Computed values

amorphous Al2O3 with 7.2 F atoms/nm², surface Al atom (bonded to 2 F and 2 O, and to C of the adsorbate; 1.0 Å below the adsorbate-free surface's top heavy atom) beside intact adsorbed InMe3, adsorbed at an areal density of 0.90/nm² | HSE06 ΔSCF on r2SCAN+rVV10 geometries (remark: its lab check passed, but had no case like this; one small patch, and a learned potential made the glass; the surface is metastable, as it has a lower form; its calibration, in a metal, may not carry over; at best metastable, as a reacted form is lower; a bond of the surface opens) | core-level Al 2p3/2 binding energy (from the vacuum level of the adsorbate-free surface, calibrated to one measured line): 81.02 eV